Calculated properties

| compound | case | theory | remark | result |
|---|---|---|---|---|
| HNEtMe adsorbed on bare NiAl(110) | intact molecule, surface coverage 1.08 nm^-2 | r²SCAN+rVV10 | - | shortest bond from adsorbate N to surface Al 2.11 Å; largest change in C-N bond length on adsorption 0.030 Å; largest change in C-H bond length on adsorption -0.013 Å |
| the reaction SiH3Cl* → SiH2Cl* + H* on Ru/Si-terminated CsCl-type RuSi(110) | - | RPBE//rev-vdW-DF2 | not checked against measurements | reaction energy at infinite separation of the adsorbed species 0.01 eV |